Calculated properties

r2SCAN molecular dynamics gives the recoil ejection of NH2 from the surface of aminated monoclinic HfO2(001), with 3.8 bridging NH2 and 3.8 bridging OH per nm² (NH$_{2}$ launched as a whole with 5.858 eV along the outward normal, its N having 2 bonds to surface Hf and lying 0.82 Å below the outermost atom, 1.06 nm² surface cell, T = 0 K, single trajectory) a normal kinetic energy of NH$_{2}$ at 6.54 fs of 4.83 eV, a normal kinetic energy of NH$_{2}$ at 13.57 fs of 3.28 eV, a normal kinetic energy of NH$_{2}$ at 22.39 fs of 1.98 eV, a normal kinetic energy of NH$_{2}$ at 34.17 fs of 1.09 eV, a normal kinetic energy of NH$_{2}$ at 50.67 fs of 0.65 eV and a normal kinetic energy of NH$_{2}$ at 70.17 fs of 0.49 eV. r2SCAN molecular dynamics gives the recoil ejection of NH2 from the surface of β-Si3N4(0001) with 6.0 NH2 and 6.0 NH per nm² (kick along the outward normal to the group NH2 as a whole, which has 1 N-Si bond to the surface and whose N lies 0.86 Å below the highest atom, 1.50 nm² cell at 0 K, one trajectory after a recoil of 5.573 eV) a normal kinetic energy of NH$_{2}$ at 6.61 fs of 4.21 eV, a normal kinetic energy of NH$_{2}$ at 14.99 fs of 2.30 eV, a normal kinetic energy of NH$_{2}$ at 26.63 fs of 0.96 eV, a normal kinetic energy of NH$_{2}$ at 44.63 fs of 0.49 eV, a normal kinetic energy of NH$_{2}$ at 67.13 fs of 0.32 eV and a normal kinetic energy of NH$_{2}$ at 95.63 fs of 0.22 eV.